Calculations on solid Cu2(C6H10)2(C2O4) (C6H10 has SMILES CCC#CCC, C2O4 has SMILES O=C([O-])C(=O)[O-]) (molecular crystal, space group P21/c, 2 formula units per primitive cell) with r2SCAN+rVV10//rev-vdW-DF2 (remark: the same calculation in rev-vdW-DF2 missed its lab check on differences between like compounds) yield an energy of sublimation in the static-lattice approximation of 190.0 kJ mol⁻¹ and a latent heat of sublimation at 298 K of 186.2 kJ mol⁻¹.
Calculations on the Ni(C<sub>5</sub>H<sub>5</sub>)<sub>2</sub> crystal (molecular crystal, space group P21/c, 2 formula units per primitive cell, an ordered model of a disordered crystal) with PBE0-D4//rev-vdW-DF2 (remark: the same calculation in rev-vdW-DF2 missed its lab check on differences between like compounds) yield an energy of sublimation in the static-lattice approximation of 74.9 kJ mol⁻¹, a latent heat of sublimation at 298 K of 68.8 kJ mol⁻¹ and a D4 term of the sublimation energy excluding zero-point and thermal effects of 78.6 kJ mol⁻¹.
With PBE0-D4//rev-vdW-DF2, we obtain for the sublimation reaction 1/4 Mo<sub>4</sub>F<sub>20</sub>(s) = MoF<sub>5</sub>(g) (molecular crystal, space group C2/m, 1 formula unit per primitive cell) (remark: the same calculation in rev-vdW-DF2 missed its lab check on differences between like compounds) an energy of sublimation in the static-lattice approximation of 105.8 kJ mol⁻¹ and a latent heat of sublimation at 298 K of 100.7 kJ mol⁻¹.
Calculations on the sublimation 1/2 Ga2(C8H14BO)2(Me)4(s) → GaBC10H20O(g) (C8H14BO has SMILES [O-]B1C2CCCC1CCC2) (molecular crystal, space group Ibam, 2 formula units per primitive cell) with rev-vdW-DF2 (remark: this method missed its lab check on differences between like compounds; this functional's sublimation energies depend on the pseudopotentials) yield an energy of sublimation in the static-lattice approximation of 172.1 kJ mol⁻¹ and a ΔH<sub>subl</sub> at 298 K (est., static energy less 2RT) of 167.1 kJ mol⁻¹.
With r2SCAN-D4//rev-vdW-DF2, we obtain for solid Ti(C17H29)(C7H7) (C17H29 has SMILES CC(C)c1c[c-](C(C)C)c(C(C)C)c1C(C)C, C7H7 has SMILES C1=CC=C[CH-]C=C1) (molecular crystal, space group P21/c, 4 formula units per primitive cell, hypothetical packing copied from the Zr analogue) (remark: the same calculation in rev-vdW-DF2 missed its lab check on differences between like compounds) an energy of sublimation in the static-lattice approximation of 116.3 kJ mol⁻¹, a ΔH<sub>subl</sub> at 298 K (est., static energy less 2RT) of 111.4 kJ mol⁻¹ and a D4 term of the sublimation energy excluding zero-point and thermal effects of 80.2 kJ mol⁻¹.
Calculations on the sublimation 1/2 Al2(C5H9O2)2(Et)4(s) → AlC9H19O2(g) (C5H9O2 has SMILES [O-]CC1CCCO1) (molecular crystal, space group P21/c, 4 formula units per primitive cell) with rev-vdW-DF2 (remark: this method missed its lab check on differences between like compounds; this functional's sublimation energies depend on the pseudopotentials) yield an energy of sublimation in the static-lattice approximation of 153.3 kJ mol⁻¹ and a ΔH<sub>subl</sub> at 298 K (est., static energy less 2RT) of 148.4 kJ mol⁻¹.
Calculations on the sublimation 1/2 Ga2(C5H8N3)2(Me)4(s) → GaC7H14N3(g) (C5H8N3 has SMILES C1CN2CC[N-]C2=N1) (molecular crystal, space group P-1, 2 formula units per primitive cell, hypothetical packing copied from the Al analogue, an ordered model of a disordered crystal) with rev-vdW-DF2 (remark: this method missed its lab check on differences between like compounds; this functional's sublimation energies depend on the pseudopotentials) yield an energy of sublimation in the static-lattice approximation of 192.2 kJ mol⁻¹ and a ΔH<sub>subl</sub> at 298 K (est., static energy less 2RT) of 187.3 kJ mol⁻¹.
With r2SCAN+rVV10//rev-vdW-DF2, we obtain for the GeH<sub>4</sub> crystal (molecular crystal, space group P212121, 4 formula units per primitive cell) (remark: the same calculation in rev-vdW-DF2 missed its lab check on differences between like compounds) an energy of sublimation in the static-lattice approximation of 19.8 kJ mol⁻¹ and a latent heat of sublimation at 298 K of 15.1 kJ mol⁻¹.
Calculations on the sublimation 1/2 Ga2(NHtBu)2Cl4(s) → GaC4Cl2H10N(g) (molecular crystal, space group P21/c, 2 formula units per primitive cell) with r2SCAN+rVV10//rev-vdW-DF2 (remark: the same calculation in rev-vdW-DF2 missed its lab check on differences between like compounds) yield an energy of sublimation in the static-lattice approximation of 191.3 kJ mol⁻¹ and a latent heat of sublimation at 298 K of 184.6 kJ mol⁻¹.
With PBE0-D4//rev-vdW-DF2, we obtain for solid W(C4H6)(C5H5)(allyl) (C4H6 has SMILES C=CC=C) (molecular crystal, space group P21/c, 4 formula units per primitive cell, hypothetical packing copied from the Mo analogue) (remark: the same calculation in rev-vdW-DF2 missed its lab check on differences between like compounds) an energy of sublimation in the static-lattice approximation of 87.9 kJ mol⁻¹, a ΔH<sub>subl</sub> at 298 K (est., static energy less 2RT) of 82.9 kJ mol⁻¹ and a D4 term of the sublimation energy excluding zero-point and thermal effects of 97.2 kJ mol⁻¹.
Calculations on solid Ti(C11H13N3)(NMe2)2 (C11H13N3 has SMILES CN(Cc1ccc[n-]1)Cc1ccc[n-]1) (molecular crystal, space group P212121, 4 formula units per primitive cell) with rev-vdW-DF2 (remark: this method missed its lab check on differences between like compounds; this functional's sublimation energies depend on the pseudopotentials) yield an energy of sublimation in the static-lattice approximation of 121.4 kJ mol⁻¹, a ΔH<sub>subl</sub> at 298 K (est., static energy less 2RT) of 116.5 kJ mol⁻¹, an energy required to separate the crystal into isolated molecules frozen at their crystal geometry of 125.5 kJ mol⁻¹ and a conformational energy change from the in-crystal to the relaxed gas-phase geometry of -4.1 kJ mol⁻¹.
Calculations on solid Cu(C8H14NO)2 (C8H14NO has SMILES CC([O-])=CC(C)=NC(C)C) (molecular crystal, space group C2/c, 2 formula units per primitive cell) with PBE0-D4//rev-vdW-DF2 (remark: the same calculation in rev-vdW-DF2 missed its lab check on differences between like compounds) yield an energy of sublimation in the static-lattice approximation of 110.4 kJ mol⁻¹, a latent heat of sublimation at 298 K of 106.5 kJ mol⁻¹ and a D4 term of the sublimation energy excluding zero-point and thermal effects of 121.2 kJ mol⁻¹.
Calculations on solid C2H4Cl6Si2 (SMILES Cl[Si](Cl)(Cl)CC[Si](Cl)(Cl)Cl) (molecular crystal, space group P21/c, 2 formula units per primitive cell) with r2SCAN-D4//rev-vdW-DF2 (remark: the same calculation in rev-vdW-DF2 missed its lab check on differences between like compounds) yield an energy of sublimation in the static-lattice approximation of 77.9 kJ mol⁻¹, a latent heat of sublimation at 298 K of 73.5 kJ mol⁻¹ and a D4 term of the sublimation energy excluding zero-point and thermal effects of 53.2 kJ mol⁻¹.
Calculations on the sublimation Zn2(C7H12NS2)4(s) → Zn2(C7H12NS2)4(g) (C7H12NS2 has SMILES CC1CCN(C(=S)[S-])CC1) (molecular crystal, space group P-1, 1 formula unit per primitive cell) with r2SCAN+rVV10//rev-vdW-DF2 (remark: the same calculation in rev-vdW-DF2 missed its lab check on differences between like compounds) yield an energy of sublimation in the static-lattice approximation of 279.4 kJ mol⁻¹ and a ΔH<sub>subl</sub> at 298 K (est., static energy less 2RT) of 274.5 kJ mol⁻¹.
With r2SCAN-D4//rev-vdW-DF2, we obtain for solid Al(C12H22N3)(Me)2 (C12H22N3 has SMILES CN(C)Cc1ccc(CNC(C)(C)C)[n-]1) (molecular crystal, space group P21/c, 4 formula units per primitive cell) (remark: the same calculation in rev-vdW-DF2 missed its lab check on differences between like compounds) an energy of sublimation in the static-lattice approximation of 118.4 kJ mol⁻¹, a ΔH<sub>subl</sub> at 298 K (est., static energy less 2RT) of 113.5 kJ mol⁻¹ and a D4 term of the sublimation energy excluding zero-point and thermal effects of 69.0 kJ mol⁻¹.
With r2SCAN+rVV10//rev-vdW-DF2, we obtain for solid Hf(C13H14)(OMe)(Me) (C13H14 has SMILES CC(C)(c1ccc[cH-]1)c1ccc[cH-]1) (molecular crystal, space group P21/c, 4 formula units per primitive cell, hypothetical packing copied from the Zr analogue) (remark: the same calculation in rev-vdW-DF2 missed its lab check on differences between like compounds) an energy of sublimation in the static-lattice approximation of 117.3 kJ mol⁻¹ and a latent heat of sublimation at 298 K of 113.0 kJ mol⁻¹.
Calculations on solid Cu(C8H5F3NO)2 (C8H5F3NO has SMILES [O-]C(=Cc1ccccn1)C(F)(F)F) (molecular crystal, space group P-1, 2 formula units per primitive cell) with r2SCAN-D4//rev-vdW-DF2 (remark: the same calculation in rev-vdW-DF2 missed its lab check on differences between like compounds) yield an energy of sublimation in the static-lattice approximation of 146.1 kJ mol⁻¹, a latent heat of sublimation at 298 K of 142.0 kJ mol⁻¹ and a D4 term of the sublimation energy excluding zero-point and thermal effects of 88.7 kJ mol⁻¹.
Calculations on solid Ru(C12H21O)(C5Me5) (C12H21O has SMILES C=C(C=C([O-])C(C)(C)C)C(C)(C)C) (molecular crystal, space group P212121, 4 formula units per primitive cell) with r2SCAN+rVV10//rev-vdW-DF2 (remark: the same calculation in rev-vdW-DF2 missed its lab check on differences between like compounds) yield an energy of sublimation in the static-lattice approximation of 129.0 kJ mol⁻¹ and a ΔH<sub>subl</sub> at 298 K (est., static energy less 2RT) of 124.1 kJ mol⁻¹.
With rev-vdW-DF2, we obtain for solid Cu4(C3H5O2)3(O2CCF3) (C3H5O2 has SMILES CCC(=O)[O-]) (molecular crystal, space group P-1, 2 formula units per primitive cell, an ordered model of a disordered crystal) (remark: this method missed its lab check on differences between like compounds; this functional's sublimation energies depend on the pseudopotentials) an energy of sublimation in the static-lattice approximation of 171.8 kJ mol⁻¹, a ΔH<sub>subl</sub> at 298 K (est., static energy less 2RT) of 166.8 kJ mol⁻¹, an energy required to separate the crystal into isolated molecules frozen at their crystal geometry of 185.6 kJ mol⁻¹ and a conformational energy change from the in-crystal to the relaxed gas-phase geometry of -13.8 kJ mol⁻¹.
With rev-vdW-DF2, we obtain for solid Al(NMe3)H3 (molecular crystal, space group R3m, 1 formula unit per primitive cell, hypothetical packing copied from the Ga analogue) (remark: this method missed its lab check on differences between like compounds; the crystal has an imaginary mode; this functional's sublimation energies depend on the pseudopotentials) an energy of sublimation in the static-lattice approximation of 71.8 kJ mol⁻¹, a latent heat of sublimation at 298 K of 67.8 kJ mol⁻¹, an energy required to separate the crystal into isolated molecules frozen at their crystal geometry of 75.0 kJ mol⁻¹ and a conformational energy change from the in-crystal to the relaxed gas-phase geometry of -3.2 kJ mol⁻¹.
With r2SCAN-D4//rev-vdW-DF2, we obtain for solid Zn(hfac)2 (molecular crystal, space group C2/c, 4 formula units per primitive cell, an ordered model of a disordered crystal) (remark: the same calculation in rev-vdW-DF2 missed its lab check on differences between like compounds) an energy of sublimation in the static-lattice approximation of 113.8 kJ mol⁻¹, a latent heat of sublimation at 298 K of 108.1 kJ mol⁻¹ and a D4 term of the sublimation energy excluding zero-point and thermal effects of 63.4 kJ mol⁻¹.
Calculations on solid Fe(tmeda)(hfac)2 (molecular crystal, space group C2/c, 2 formula units per primitive cell) with r2SCAN-D4//rev-vdW-DF2 (remark: the same calculation in rev-vdW-DF2 missed its lab check on differences between like compounds) yield an energy of sublimation in the static-lattice approximation of 120.6 kJ mol⁻¹, a ΔH<sub>subl</sub> at 298 K (est., static energy less 2RT) of 115.7 kJ mol⁻¹ and a D4 term of the sublimation energy excluding zero-point and thermal effects of 71.6 kJ mol⁻¹.
Calculations on solid Mn(C14H23)2 (C14H23 has SMILES CC(C)c1cc(C(C)C)c(C(C)C)[cH-]1) (molecular crystal, space group P-1, 1 formula unit per primitive cell) with r2SCAN-D4//rev-vdW-DF2 (remark: the same calculation in rev-vdW-DF2 missed its lab check on differences between like compounds) yield an energy of sublimation in the static-lattice approximation of 127.0 kJ mol⁻¹, a ΔH<sub>subl</sub> at 298 K (est., static energy less 2RT) of 122.0 kJ mol⁻¹ and a D4 term of the sublimation energy excluding zero-point and thermal effects of 95.9 kJ mol⁻¹.
Calculations on solid Al(C3H9As)Cl3 (C3H9As has SMILES C[As](C)C) (molecular crystal, space group P21/m, 2 formula units per primitive cell, hypothetical packing copied from the Ga analogue) with rev-vdW-DF2 (remark: this method missed its lab check on differences between like compounds; this functional's sublimation energies depend on the pseudopotentials) yield an energy of sublimation in the static-lattice approximation of 107.1 kJ mol⁻¹, a latent heat of sublimation at 298 K of 101.8 kJ mol⁻¹, an energy required to separate the crystal into isolated molecules frozen at their crystal geometry of 121.1 kJ mol⁻¹ and a conformational energy change from the in-crystal to the relaxed gas-phase geometry of -13.9 kJ mol⁻¹.